Computed values

- InGaZnO4 in the amorphous state, O atom (bonded to 1 In, 2 Ga and 1 Zn; 2.90 Å from the defect) at an O vacancy (charge +2; the missing O was bonded to 2 In and 1 Ga; nearest metals Ga at 2.1 Å, In at 2.5 Å, In at 2.5 Å, Ga at 2.6 Å and Ga at 3.3 Å): DFT-r2SCAN (remark: such values missed their lab check; a learned potential made the glass) oxygen-17 quadrupolar coupling C_Q 2.22 MHz, asymmetry parameter η of the electric field gradient tensor 0.62